Calculated properties

| formula | symmetry | case | theory | result |
|---|---|---|---|---|
| MoTe2 (molybdenum ditelluride) | P-6m2, hexagonal | Mo_Te^{0} center (site 2 of 4), periodic cell with 48 atoms | hybrid DFT (HSE06) | calculated HOMO-LUMO gap 0.000 eV |
| Ga4Al2N5P | Cm | neutral N vacancy (site 3 of 5), 36-atom cell | DFT (LDA) | calculated HOMO-LUMO gap 0.000 eV |
| lead cadmium tin telluride (Pb2CdSnTe4) | R3m, rhombohedral | Pb_Te^{0} center (next to 3 Pb and 3 Sn), periodic cell with 32 atoms | HISS+SOC | calculated HOMO-LUMO gap 0.159 eV |
| GeSH2 | Cm, monoclinic | Vac_H^{0} center (site 1 of 2), periodic cell with 36 atoms | r²SCAN0 | calculated HOMO-LUMO gap 2.048 eV; net magnetic moment of the simulation cell (spin only) 1 μB; maximum local spin moment 0.259 μB |